1. PbSi5N8 (R-3m, No. 166): MACE-MPA-0 (machine-learned potential) lowest optical phonon at the zone centre (negative if imaginary) 134.1 cm⁻¹
2. carborundum (P-6m2, No. 187), +2% uniaxial strain along [1-100], other dimensions held: rev-vdW-DF2 lowest optical phonon at the zone centre (negative if imaginary) 60.93 cm⁻¹
3. HfWCN (Pmn2_1, No. 31): PET-MAD-S 1.6 (machine-learned potential) lowest optical phonon at the zone centre (negative if imaginary) 124.2 cm⁻¹
4. zinc-blende indium monoantimonide (F-43m, No. 216), -1.5% biaxial strain in the (001) plane: DFT (LDA) lowest optical phonon at the zone centre (negative if imaginary) 181.1 cm⁻¹